Task: estimate the r2SCAN result for CuNb3O8 [P-1] (temperature: 300).
Answer: c-axis κ_lat at 300 K from first-principles Boltzmann transport (r²SCAN) 2.66 W/m-K

Q: What does r2SCAN+rVV10 give for Li2Zn2InGa5As8 [Pmm2] (temperature: 300)?
A: The c-axis κ_lat at 300 K from first-principles Boltzmann transport (r²SCAN) is 6.79 W/m-K.

Task: estimate the r2SCAN+rVV10 result for WMoS4 [P-6m2] (temperature: 300).
Answer: c-axis κ_lat at 300 K from first-principles Boltzmann transport (r²SCAN) 1.76 W/m-K

Task: estimate the r2SCAN result for Ba3Al2Sb4 [C2/c] (temperature: 300).
Answer: c-axis κ_lat at 300 K from first-principles Boltzmann transport (r²SCAN) 0.72 W/m-K

Q: What does r2SCAN give for BaCaSn2Te2O12 [P312] (temperature: 300)?
A: The c-axis κ_lat at 300 K from first-principles Boltzmann transport (r²SCAN) is 2.22 W/m-K.

Q: What does r2SCAN give for Al2Si2O7 [P-1] (temperature: 300)?
A: The c-axis κ_lat at 300 K from first-principles Boltzmann transport (r²SCAN) is 25.81 W/m-K.

Q: What does r2SCAN give for Be3Si2O7 [R32] (temperature: 300)?
A: The c-axis κ_lat at 300 K from first-principles Boltzmann transport (r²SCAN) is 22.40 W/m-K.

Q: What does r2SCAN give for SrLa2Al2O7 [I4mm] (temperature: 300)?
A: The c-axis κ_lat at 300 K from first-principles Boltzmann transport (r²SCAN) is 5.27 W/m-K.

Q: What does r2SCAN+rVV10 give for Sn2GeTe3 [Cmc21] (temperature: 300)?
A: The c-axis κ_lat at 300 K from first-principles Boltzmann transport (r²SCAN) is 1.12 W/m-K.

Task: estimate the r2SCAN result for calcium indate (CaIn2O4) [Fd-3m] (temperature: 300).
Answer: c-axis κ_lat at 300 K from first-principles Boltzmann transport (r²SCAN) 14.62 W/m-K

Q: What does r2SCAN+rVV10 give for chalcopyrite MgSnSb2 (temperature: 300)?
A: The c-axis κ_lat at 300 K from first-principles Boltzmann transport (r²SCAN) is 8.00 W/m-K.

Task: estimate the r2SCAN result for MgZn2Sb3 [P21/c] (temperature: 300).
Answer: c-axis κ_lat at 300 K from first-principles Boltzmann transport (r²SCAN) 1.49 W/m-K

Q: What does r2SCAN give for La2Hf2O5S2 [I4/mmm] (temperature: 300)?
A: The c-axis κ_lat at 300 K from first-principles Boltzmann transport (r²SCAN) is 4.73 W/m-K.

Q: What does r2SCAN give for LuMgGaO4 [R3m] (temperature: 300)?
A: The c-axis κ_lat at 300 K from first-principles Boltzmann transport (r²SCAN) is 14.54 W/m-K.

Task: estimate the r2SCAN result for AlSi2As [R3m] (temperature: 300).
Answer: c-axis κ_lat at 300 K from first-principles Boltzmann transport (r²SCAN) 54.45 W/m-K

Q: What does r2SCAN+rVV10 give for PtSn3Se4S4 [P-3m1] (temperature: 300)?
A: The c-axis κ_lat at 300 K from first-principles Boltzmann transport (r²SCAN) is 0.56 W/m-K.